Computed values

| Formula | Case | Method | Remark | C_Q (e²qQ/h) of ¹⁷O [MHz] |
|---|---|---|---|---|
| InGaZnO₄ (amorphous, quench rate = 3 K/ps) | O atom (bonded to 4 In; 3.80 Å from the defect) at an O vacancy holding one H (charge +1; as H on metal; the missing O was bonded to 1 In, 1 Ga and 2 Zn; nearest metals Ga at 1.9 Å, Zn at 2.1 Å, Zn at 2.5 Å, In at 2.6 Å and Ga at 3.5 Å) | HSE06 on r2SCAN geometries | such values missed their lab check; a learned potential made the glass | 1.80 |